Simulation summary

| compound | symmetry | system | functional | remark | result |
|---|---|---|---|---|---|
| single interstitial Zn atom in a-AlN | - | charge state 0, averaged over cells | r2SCAN meta-GGA | a learned potential made the glass; charge or spin leaves the guest in some cells | Q$_{Bader}$(Zn) at the saddle point of the migration path 1.02 e; transition-state total magnetic moment for migration 0 μ_B; distance from Zn to its nearest atom at the transition state of migration 1.87 Å; strain energy of the glass at the transition state of migration 7.28 eV |
| bixbyite In2O3 | Ia-3 | Al on In's site, S6-symmetric In site, charge +2, no free-carrier scattering, 1e20 defects/cm³, 300 K, relaxation-time approximation | HSE06 (partly with r2SCAN force constants) + T-matrix and Boltzmann transport | the same calculation in r2SCAN missed its lab check on dopants that give free carriers; the defect's scattering is probably a little low; rough, as an atom is too loosely held to be harmonic | frequency at which the cumulative κ$_{L}$ reaches 50% of its total 1.7 THz; MFP below which phonons contribute 50% of the lattice thermal conductivity 56 nm |
| perovskite CaTiO$_{3}$ with 1 Sc and 1 Ta both substituting for Ti per 8 formula units | - | most stable configuration found, fully relaxed, P1 symmetry, pseudocubic a ≤ b ≤ c, clamped single-domain values at 0 K | r2SCAN+rVV10 with PBEsol's Born charges and ε∞ | this method missed its lab check; seems to include a switch that may be irreversible; the cell is polar, so this may be a frozen ferroelectric's response; r2SCAN+rVV10 overestimates undoped CaTiO3's permittivity | differential permittivity along b averaged over fields from −1 to +1 MV/cm 144; ΔP$_{b}$ at 1 MV/cm (stiffer polarity) 7.44 μC cm⁻²; energy storage density at 1 MV/cm along b, in the stiffer direction 3.26 J/cm³; induced polarisation along the b axis at 1 MV/cm (softer polarity) 17.92 μC cm⁻²; W$_{st}$ (1 MV/cm, E ∥ b, softer sense) 4.99 J/cm³ |
| Al$_{7}$GaN$_{8}$ | Cm | substitutional C on the N site ($\mathrm{C_{N}}$), ordered alloy, substitution at a 2a site surrounded by 3 aluminum and 1 gallium atoms, on average 1.91 Å away | DD-RSH-CAM | this method missed its lab check on levels | zero-phonon line for electron capture in charge state 0 3.86 eV; relaxation energy E$_{rel}$ (electron capture, initial charge 0) 0.79 eV; mean phonon energy ħω for electron capture at q = 0 75 meV; HR factor S, lower limit (e⁻ capture, charge state 0) 10.5; classical NMP barrier (e⁻ capture, initial charge state 0) 2.97 eV; luminescence band maximum for radiative capture of an electron by the defect with charge 0 3.07 eV |
| Σ5 (210)[001] symmetric tilt CSL boundary in L1₂ Al$_{3}$Sc with Al substituted by P | - | 1 solute atom per 1.12 nm² | r2SCAN meta-GGA | not checked against measurements | change in Griffith work of interfacial separation per solute atom (Rice-Wang, negative if embrittling), solute kept at the site where cleavage finds it -0.39 eV; Δ(2γ_int), solute left at its as-cleaved site -0.06 J m-2; solute segregation energy to the free surface of Al$_{3}$Sc, substitutional bulk reference, no migration to another surface site after cleavage (negative favours segregation) -1.36 eV |
| 2×1-reconstructed clean Si(001) surface at +3.0% biaxial in-plane strain | - | reaction SiH2Cl2(g) → SiHCl2* + H* (dissociative adsorption) at the two atoms of one dimer (bare Si and bare Si), cell cross-section 2.51 nm² parallel to the surface | transition-state theory on HSE06-D3(BJ)//r2SCAN+rVV10 | r2SCAN+rVV10 missed its lab check on barriers | log₁₀ of the first-order rate constant for reaction from the adsorbed state, in s⁻¹, at 800 °C 10.8; log₁₀ of the first-order rate constant for reaction from the adsorbed state, in s⁻¹, at 1000 °C 10.9 |
| m-HfO$_{2}$ (P21/c) | - | epitaxially strained to the (001) plane of the polar phase at +2% biaxial strain, in its own lowest-energy orientation | r2SCAN meta-GGA | not checked against measurements | total energy relative to the ferroelectric orthorhombic (Pca2_1) film -95.2 meV per formula unit |
| magnesium oxide | - | substitutional Cu on the Mg site ($\mathrm{Cu_{Mg}}$) | r2SCAN meta-GGA | the spin is unsure | μ_Cu in the PAW sphere at defect charge state q = 0 0.67 μ_B |
| gaseous Rh(cod)⁻ | - | singlet, anion of: (1,5-cyclooctadiene)rhodium | B2GP-PLYP-D3(BJ)//ωB97X-D3(BJ) | a ground state's spin is unsure | E$_{el}$(S = 1) − E$_{el}$(S = 0) 0.17 eV |
| beta-silicon nitride | - | complex of substitutional B on the Si site and a N-site vacancy ($\mathrm{B_{Si}}$–$\mathrm{V_{N}}$), charge 0, Cs symmetry, local vibrational mode: the only one, mainly a stretch of N-B | RPBE at r2SCAN's lattice | may lie within the host's longitudinal optical band | ω$_{harm}$ 1176 1/cm |
| vacancy-compensated N-doped tetragonal Hf$_{0.5}$Zr$_{0.5}$O$_{2}$ (P42/nmc), with N on 3.12% of anion sites and vacancies on 1.56% of O sites | - | in-plane cell vectors of the polar phase's (001) plane scaled by 0% biaxial strain, own orientation of lowest energy, one special quasi-random Hf$_{16}$Zr$_{16}$O$_{61}$N$_{2}$ cell | r2SCAN meta-GGA | not checked against measurements; the tetragonal cell is distorted, and is tetragonal only on average | average high-frequency dielectric constant ε$_{∞}$ 4.95 |
| gas-phase ion-pair formation e⁻ + BH2(NHMe) → BH(NHMe)⁺ + H⁻ + e⁻ | - | - | CCSD(T)//ωB97X-D3(BJ) | not checked against measurements | thermochemical onset at 0 K 10.43 eV |
| loss of one H atom from adsorbed CH$_{3}$CH$_{2}$CH$_{2}$CH$_{3}$ to the surface, forming CH$_{3}$CH$_{2}$CH$_{2}$CH$_{2}$* and H*, on Al-terminated CuAl$_{2}$(001) (θ phase) | - | - | RPBE//rev-vdW-DF2 | the reactant is unbound in this method, so this means little | activation energy from the adsorbed reactant 1.65 eV |
| HCl adsorbed on GaN(0001) with NH$_{2}$ on 3/4 of the top Ga atoms and NH$_{3}$ on the remaining 1/4 | - | molecularly adsorbed at 0.95 per nm² | r2SCAN+rVV10 | the slab has an unscreened polarization field; at best metastable, as a reacted form is lower in r2SCAN+rVV10 | adsorbate charge state from Bader charge analysis (net charge, electron gain negative) -0.01 e; ΔE$_{vac}$ on adsorption -0.34 eV |
| SrCu2Si2 | I4/mmm | - | RPBE + Boltzmann transport | the same calculation in r2SCAN missed its lab check | electron-phonon resistivity at 673 K along [100] 30.5 μΩ-cm; c-axis phonon-limited resistivity at 673 K 19.1 μΩ-cm; phonon-limited electrical resistivity at 673 K, averaged over directions 25.4 μΩ-cm |
| polar orthorhombic (Pca2_1) Hf$_{0.5}$Zr$_{0.5}$O$_{2}$, Al on 3.12% of cation sites, Y on 3.12% of cation sites, compensating O vacancies on 1.56% of O sites | - | cell and ions relaxed to zero stress, single Hf$_{15}$Zr$_{15}$AlYO$_{63}$ SQS cell, single-domain state, 1 along the long axis, 3 along P measured from the fluorite phase | r2SCAN+rVV10 | not checked against measurements | piezoelectric modulus d$_{33}$ -2.3 pm/V; piezoelectric modulus d$_{31}$ -3.0 pm/V; piezoelectric modulus d$_{32}$ -2.2 pm/V; piezoelectric modulus d$_{15}$ -2.4 pm/V; piezoelectric modulus d$_{24}$ 9.2 pm/V; d33,f piezo coefficient of a clamped thin film (c-axis direction) -3.86 pm/V |